[HSE06 (partly with r2SCAN force constants) + T-matrix and Boltzmann transport] zinc selenide, point defect Fe_i, q = +1, S = 3/2, without phonon–carrier scattering, n_def = 1×10²⁰ cm⁻³ (remark: the same calculation in r2SCAN missed its lab check on dopants that give free carriers; the defect's scattering is probably a little low; leaves out scattering by the defect's spin or reorientation): phonon thermal conductivity at 300 K including only the defect's force-constant perturbation and not its mass = 14.3 W/(m K)
[r2SCAN + T-matrix and Boltzmann transport] alpha-alumina (R-3c), Al-site vanadium, +2 charge state, 1 × 10²⁰ defects per cm³, excluding scattering by free carriers, isotropic average (remark: this method missed its lab check on dopants that give free carriers; the defect's scattering is probably a little low): lattice thermal conductivity at 300 K with defect scattering from force-constant changes only = 34.5 W/(m K)
[HSE06 (partly with r2SCAN force constants) + T-matrix and Boltzmann transport] indium nitride, point defect Fe_i, charge state +2, 4 unpaired electrons, free-carrier scattering neglected, defect concentration 1 × 10²⁰ cm⁻³, directionally averaged (remark: the same calculation in r2SCAN missed its lab check on dopants that give free carriers; the defect's scattering is probably a little low; leaves out scattering by the defect's spin or reorientation): lattice thermal conductivity κ_L at 300 K for a boundary mean free path of 20 nm = 8.70 W/(m K), lattice thermal conductivity κ_L at 300 K for a boundary mean free path of 100 nm = 16.9 W/(m K), lattice thermal conductivity κ_L at 300 K for a boundary mean free path of 1000 nm = 31.5 W/(m K)
[PBEsol (partly with r2SCAN force constants) + T-matrix and Boltzmann transport] bixbyite indium oxide (Ia-3), point defect Se_O, q = +4, Se relaxed into a vacancy–Se_i-like complex, phonon–electron scattering omitted, n_def = 1 × 10^20 cm^-3 (remark: the same calculation in r2SCAN missed its lab check on dopants that give free carriers): κ_L (300 K, defect mass perturbation only) = 12.4 W/(m K)
[r2SCAN + T-matrix and Boltzmann transport] wurtzite BeO (P63mc), Sb on Be's site, charge +3, no free-carrier scattering, averaged over directions (remark: this method missed its lab check on dopants that give free carriers; the defect's scattering is probably a little low; its structure depends on the supercell's size): κ_L at 300 K with 1 × 10¹⁷ defects/cm³ = 352 W/(m K), lattice thermal conductivity at 300 K for a defect concentration of 1 × 10¹⁸ cm⁻³ = 340 W/(m K), phonon thermal conductivity at 300 K and a defect density of 1 × 10¹⁹ cm⁻³ = 267 W/(m K), phonon thermal conductivity at 300 K and a defect density of 1 × 10²⁰ cm⁻³ = 105 W/(m K), κ_ph (T = 300 K, n_def = 1 × 10²¹ cm⁻³) = 23.5 W/(m K)
[r2SCAN + T-matrix and Boltzmann transport] wurtzite GaN (P63mc), Cr on Ga's site, neutral, 3 unpaired electrons, 1e20 defects/cm³, averaged over directions (remark: this method missed its lab check; leaves out scattering by the defect's spin or reorientation): lattice thermal conductivity κ_L at 300 K for a boundary mean free path of 20 nm = 18.8 W/(m K), lattice thermal conductivity κ_L at 300 K for a boundary mean free path of 100 nm = 45.3 W/(m K), lattice thermal conductivity κ_L at 300 K for a boundary mean free path of 1000 nm = 83.3 W/(m K)
[HSE06 (partly with r2SCAN force constants) + T-matrix and Boltzmann transport] indium phosphide, point defect As_In, net charge +1, 1 unpaired e⁻, 1E20 defects/cc, free-carrier scattering omitted (remark: the same calculation in r2SCAN missed its lab check on dopants that give free carriers; the defect's scattering is probably a little low; leaves out scattering by the defect's spin or reorientation; from a small supercell, whose images affect the defect strongly): lattice thermal conductivity κ_L at 300 K for a boundary mean free path of 20 nm = 3.62 W/(m K), lattice thermal conductivity κ_L at 300 K for a boundary mean free path of 100 nm = 7.10 W/(m K), lattice thermal conductivity κ_L at 300 K for a boundary mean free path of 1000 nm = 11.8 W/(m K)
[PBEsol (partly with r2SCAN force constants) + T-matrix and Boltzmann transport] baddeleyite (zirconia), point defect Fe_Zr, charge state -1, 5 unpaired electrons, free-carrier scattering neglected, defect concentration 1 × 10²⁰ cm⁻³, directionally averaged (remark: the same calculation in r2SCAN missed its lab check on dopants that give free carriers; leaves out scattering by the defect's spin or reorientation; the host's anharmonic force constants fit less well than usual): κ_L (300 K, defect mass perturbation only) = 10.6 W/(m K)
[r2SCAN + T-matrix and Boltzmann transport] zinc-blende BP (F-43m), interstitial Ta, charge +1, no free-carrier scattering (remark: this method missed its lab check on dopants that give free carriers; rough, as it's largely extrapolated to long waves): κ_ph (T = 300 K, n_def = 1 × 10²¹ cm⁻³) = 19.9 W/(m K)
[r2SCAN + T-matrix and Boltzmann transport] MgO (Fm-3m), Hf on Mg's site, charge +1, 1 unpaired electron, no free-carrier scattering (remark: this method missed its lab check on dopants that give free carriers; the defect's scattering is probably a little low; leaves out scattering by the defect's spin or reorientation): κ_L at 300 K with 1 × 10¹⁷ defects/cm³ = 53.7 W/(m K), lattice thermal conductivity at 300 K for a defect concentration of 1 × 10¹⁸ cm⁻³ = 53.2 W/(m K), phonon thermal conductivity at 300 K and a defect density of 1 × 10¹⁹ cm⁻³ = 49.2 W/(m K), phonon thermal conductivity at 300 K and a defect density of 1 × 10²⁰ cm⁻³ = 33.2 W/(m K), κ_ph (T = 300 K, n_def = 1 × 10²¹ cm⁻³) = 11.9 W/(m K)
[r2SCAN + T-matrix and Boltzmann transport] aluminum nitride, point defect Si_N, charge state +1, 2 unpaired electrons, free-carrier scattering neglected, directionally averaged (remark: this method missed its lab check on dopants that give free carriers; the defect's scattering is probably a little low; leaves out scattering by the defect's spin or reorientation): κ_L at 300 K with 1 × 10¹⁷ defects/cm³ = 342 W/(m K), lattice thermal conductivity at 300 K for a defect concentration of 1 × 10¹⁸ cm⁻³ = 320 W/(m K), phonon thermal conductivity at 300 K and a defect density of 1 × 10¹⁹ cm⁻³ = 227 W/(m K), phonon thermal conductivity at 300 K and a defect density of 1 × 10²⁰ cm⁻³ = 91.8 W/(m K)
[HSE06 (partly with r2SCAN force constants) + T-matrix and Boltzmann transport] 4H-silicon carbide, point defect Ca_C, 4H polytype, off-center Ca on the hexagonal C site, charge state +2, free-carrier scattering neglected, defect concentration 1×10²⁰ cm⁻³, directionally averaged (remark: the same calculation in r2SCAN missed its lab check on dopants that give free carriers; the defect's scattering is probably a little low; may not be converged in the phonon mesh; rough, as its electronic state depends on the k-points): lattice thermal conductivity at 300 K with defect scattering from force-constant changes only = 159 W/(m K)
[r2SCAN + T-matrix and Boltzmann transport] carbon (Fd-3m), point defect Ca_C, q = +2, S = 2/2, without phonon–carrier scattering, n_def = 1×10²⁰ cm⁻³ (remark: this method missed its lab check on dopants that give free carriers; leaves out scattering by the defect's spin or reorientation; may not be converged in the phonon mesh; rough, as its spin state depends on the k-points): κ_L (300 K, defect mass perturbation only) = 807 W/(m K), lattice thermal conductivity at 300 K with defect scattering from force-constant changes only = 489 W/(m K)
[HSE06 (partly with r2SCAN force constants) + T-matrix and Boltzmann transport] indium gallium zinc oxide (R3m), point defect As_O, 1×10²⁰ cm⁻³ neutral defects on Ga1Zn3-coordinated oxygen sites of the ordered structure, 1 unpaired spin each (remark: the same calculation in r2SCAN missed its lab check; leaves out scattering by the defect's spin or reorientation; the real, disordered material conducts heat much less well): lattice thermal conductivity perpendicular to the c axis at 300 K = 15.5 W/(m K), c-axis lattice thermal conductivity κ_L at 300 K = 10.6 W/(m K)
[PBEsol (partly with r2SCAN force constants) + T-matrix and Boltzmann transport] beta-gallium oxide, point defect N_i, charge state 0, 1 unpaired electron, defect density 1e20 cm⁻³, isotropic average (remark: the same calculation in r2SCAN missed its lab check; leaves out scattering by the defect's spin or reorientation): lattice thermal conductivity κ_L at 300 K for a boundary mean free path of 20 nm = 5.25 W/(m K), lattice thermal conductivity κ_L at 300 K for a boundary mean free path of 100 nm = 8.34 W/(m K), lattice thermal conductivity κ_L at 300 K for a boundary mean free path of 1000 nm = 12.5 W/(m K)
[r2SCAN + T-matrix and Boltzmann transport] silicon, point defect I_Si, net charge +2, 1 unpaired e⁻, 1E20 defects/cc, free-carrier scattering omitted (remark: this method missed its lab check on dopants that give free carriers; leaves out scattering by the defect's spin or reorientation): κ_L (300 K, defect mass perturbation only) = 73.5 W/(m K), lattice thermal conductivity at 300 K with defect scattering from force-constant changes only = 71.3 W/(m K)
[r2SCAN + T-matrix and Boltzmann transport] zinc-blende boron nitride, point defect W_i, with 1 × 10²⁰ cm⁻³ of charge-neutral defects (remark: this method missed its lab check): phonon thermal conductivity at 300 K including only the defect's force-constant perturbation and not its mass = 214 W/(m K)
[PBEsol (partly with r2SCAN force constants) + T-matrix and Boltzmann transport] gallium arsenide, point defect Mn_i, q = +2, S = 5/2, without phonon–carrier scattering, n_def = 1×10²⁰ cm⁻³ (remark: the same calculation in r2SCAN missed its lab check on dopants that give free carriers; the defect's scattering is probably a little low; leaves out scattering by the defect's spin or reorientation): lattice thermal conductivity κ_L at 300 K for a boundary mean free path of 20 nm = 5.00 W/(m K), lattice thermal conductivity κ_L at 300 K for a boundary mean free path of 100 nm = 9.97 W/(m K), lattice thermal conductivity κ_L at 300 K for a boundary mean free path of 1000 nm = 18.2 W/(m K)
[r2SCAN + T-matrix and Boltzmann transport] rutile tin dioxide (P4_2/mnm), point defect Ni_i, q = +2, S = 2/2, without phonon–carrier scattering, n_def = 1×10²⁰ cm⁻³ (remark: this method missed its lab check on dopants that give free carriers; the defect's scattering is probably a little low; leaves out scattering by the defect's spin or reorientation): lattice thermal conductivity perpendicular to the c axis at 300 K = 28.0 W/(m K), c-axis lattice thermal conductivity κ_L at 300 K = 42.6 W/(m K)
[PBEsol (partly with r2SCAN force constants) + T-matrix and Boltzmann transport] aluminum antimonide, point defect Si_Al, q = -1, Si relaxed into a vacancy–Si_i-like complex, phonon–electron scattering omitted, n_def = 1 × 10^20 cm^-3 (remark: the same calculation in r2SCAN missed its lab check on dopants that give free carriers; the defect's scattering is probably a little low; from a small supercell, whose images affect the defect strongly): lattice thermal conductivity κ_L at 300 K for a boundary mean free path of 20 nm = 3.12 W/(m K), lattice thermal conductivity κ_L at 300 K for a boundary mean free path of 100 nm = 5.09 W/(m K), lattice thermal conductivity κ_L at 300 K for a boundary mean free path of 1000 nm = 8.02 W/(m K)
[r2SCAN + T-matrix and Boltzmann transport] zinc-blende AlAs (F-43m), B on As's site, neutral, 2 unpaired electrons (remark: this method missed its lab check; leaves out scattering by the defect's spin or reorientation; rough, as its electronic state depends on the k-points; sensitive to a small gap between the defect's levels): κ_L at 300 K with 1 × 10¹⁷ defects/cm³ = 99.0 W/(m K), lattice thermal conductivity at 300 K for a defect concentration of 1 × 10¹⁸ cm⁻³ = 91.0 W/(m K), phonon thermal conductivity at 300 K and a defect density of 1 × 10¹⁹ cm⁻³ = 62.0 W/(m K), phonon thermal conductivity at 300 K and a defect density of 1 × 10²⁰ cm⁻³ = 20.6 W/(m K), κ_ph (T = 300 K, n_def = 1 × 10²¹ cm⁻³) = 4.71 W/(m K)
[PBEsol (partly with r2SCAN force constants) + T-matrix and Boltzmann transport] rutile germanium dioxide, point defect Al_i, +3 charge state, 1 × 10²⁰ defects per cm³, excluding scattering by free carriers, isotropic average (remark: the same calculation in r2SCAN missed its lab check on dopants that give free carriers; the defect's scattering is probably a little low): lattice thermal conductivity κ_L at 300 K for a boundary mean free path of 20 nm = 10.1 W/(m K), lattice thermal conductivity κ_L at 300 K for a boundary mean free path of 100 nm = 15.5 W/(m K), lattice thermal conductivity κ_L at 300 K for a boundary mean free path of 1000 nm = 22.0 W/(m K)
[r2SCAN + T-matrix and Boltzmann transport] wurtzite ZnO (P63mc), Ce on Zn's site, charge +2, no free-carrier scattering, 1e20 defects/cm³ (remark: this method missed its lab check on dopants that give free carriers; the defect's scattering is probably a little low): lattice thermal conductivity perpendicular to the c axis at 300 K = 21.8 W/(m K), c-axis lattice thermal conductivity κ_L at 300 K = 23.6 W/(m K)
[r2SCAN + T-matrix and Boltzmann transport] beta-silicon nitride (P6_3/m), point defect H_N, 2c N site (threefold axis), q = -2, H off-site like an interstitial next to a vacancy, no free-carrier scattering, direction-averaged (remark: this method missed its lab check on dopants that give free carriers; the defect's scattering is probably a little low; this method makes the pure crystal's conductivity far too high): κ_L at 300 K with 1 × 10¹⁷ defects/cm³ = 205 W/(m K), lattice thermal conductivity at 300 K for a defect concentration of 1 × 10¹⁸ cm⁻³ = 201 W/(m K), phonon thermal conductivity at 300 K and a defect density of 1 × 10¹⁹ cm⁻³ = 177 W/(m K), phonon thermal conductivity at 300 K and a defect density of 1 × 10²⁰ cm⁻³ = 97.8 W/(m K), κ_ph (T = 300 K, n_def = 1 × 10²¹ cm⁻³) = 35.2 W/(m K)
[r2SCAN + T-matrix and Boltzmann transport] zinc-blende Ge0.5Si0.5, point defect N_i, ordered model, q = +1, n_def = 1×10²⁰ cm⁻³, without phonon-carrier scattering (remark: this method missed its lab check on dopants that give free carriers; rough, as its electronic state depends on the k-points; the real, disordered material conducts heat much less well): phonon thermal conductivity at 300 K including only the defect's force-constant perturbation and not its mass = 40.9 W/(m K)